Computed values

| Formula | Symmetry | Case | Method | Remark | Result |
|---|---|---|---|---|---|
| 1T-PtTe<sub>2</sub> | - | neutral hydrogen in an interstitial position (H<sub>i</sub>), 27-site supercell | r2SCAN+D3(BJ) | - | average DOS within approximately ±0.4 eV of the Fermi level 0.351 states/eV per atom |
| As2S3 | - | sheet | PBE | - | formation energy per atom -0.13 eV atom⁻¹ |
| CoB | Pnma, orthorhombic | - | rVV10 | doubtful | average DOS within approximately ±0.2 eV of the Fermi level 0.187 states/eV per atom |
| Ge<sub>2</sub>SiN<sub>4</sub> | Cc, monoclinic | neutral interstitial germanium (Ge<sub>i</sub>), 28-atom cell, μ<sub>i</sub> = μ<sub>i</sub>(pure element) | r2SCAN+D3(BJ) | doubtful: it includes the strain energy of another functional's geometry | formation energy E<sub>f</sub> 8.28 eV |